We ran r2SCAN meta-GGA on the intrinsic-type stacking fault on the (111) plane of boron nitride [#216] (with 2×10²⁰ free electrons per cm³) and found that its dilatation normal to the fault plane is 0.037 Å.